First-principles data

With DFT (r2SCAN), we obtain for Sc2AlN3 (P-3m1, #164) (+2.4% (0001) biaxial strain) a V/N of 10.8 Å³ per atom.
With DFT (r2SCAN), we obtain for m-zirconia (under 10 GPa pressure) (remark: without LO-TO splitting) a top zone-centre optical mode of 756 cm⁻¹. Experimentally, ZrO2 (monoclinic, P21/c) at ambient pressure has a highest zone-centre phonon of 757 cm⁻¹ (highest Raman-active mode, Raman spectroscopy).
Calculations on Ta8Al2SiGe (P422) with WC (remark: doubtful: it includes the strain energy of another functional's geometry) yield an excess enthalpy over a mechanical mixture of I422 Ta4AlSi and I422 Ta4AlGe of -3.228 meV per atom.
With DFT (r2SCAN), we obtain for Zr5NbC2N4 (Amm2) a mass per unit volume of 6.527 g/cc, an average nearest-neighbor distance of 2.174 Å, an a-axis length of 6.102 Å, a lattice parameter b of 9.310 Å, a unit-cell edge length c of 5.635 Å and a mean first-shell distance at the Zr site of 2.279 Å.
With DFT (r2SCAN), we obtain for Ga2At3 (I41/amd) (-0.75% biaxial strain in the (110) plane) a strain perpendicular to the (110) plane of 0.714 %.
Calculations on cerium oxytelluride (P-3m1, #164) with DFT (PBEsol) yield an elastic modulus C13 of 58.79 GPa, an elastic modulus C33 of 163.0 GPa, an elastic modulus C44 of 63.58 GPa, a largest atomic spin magnetic moment of 0.763 μB, a Poisson's ratio (Hill) of 0.260 and a polycrystalline longitudinal sound velocity of 4.775 km/s.
With DFT (PBEsol), we obtain for KCd2InSe4 (I-42m) (+1% biaxial strain in the (001) plane) (remark: doubtful: it relaxed to a cell whose proportions differ from the given one's by over 8%) a V/N of 30.5 Å³ per atom.
Calculations on CsTlIn2Br4 (P2/m) with BLYP yield a calculated Eg (direct) of 2.563 eV.
Calculations on LaRh2ZnIn2 (Cccm, #66) with DFT (PBEsol) (remark: doubtful: the cell and its end members may not have kept one structure) yield an excess enthalpy over a mechanical mixture of P6/mmm LaRh2Zn3 and P6/mmm LaRh2In3 of 11.97 meV per atom.
With DFT (r2SCAN), we obtain for CsLuSTe (R3m) (on the lattice of CsLaSTe) a static k value of 19.7.
Calculations on CaCdAsH (P63mc, #186) (uniaxial strain ∥ [11-20]: +1%) with DFT (r2SCAN) yield a static k value of 16.0.
Calculations on MnP-type NiSi (Pnma) (-1% uniaxial strain along [100]) with DFT (PBEsol) yield a DOS near EF (about ±0.2 eV) of 0.237 states/eV per atom, a ΔE vs. the undeformed cell of 0.585 meV per atom and a uniaxial stress (tension positive) of -1.545 GPa.
Calculations on cadmium metaborate (Cccm, #66) (uniaxial strain ∥ [100]: +1.6%) with PET-OMat-S (machine-learned potential) yield a ΔE vs. the undeformed cell of 3.287 meV per atom and a uniaxial stress (tension positive) of 6.686 GPa.
With DFT (r2SCAN), we obtain for Ba2Mn4Pb3Ge (Amm2) (remark: not the ground state) a formation energy per atom of -0.34 eV/atom.
With optB88-vdW, we obtain for TaNb2HfN4 (Pmm2, #25) a calculated band gap of 0.00 eV.
With DFT (PBEsol), we obtain for CdZn3S2Se2 (Amm2, #38) a compression modulus of 66 GPa.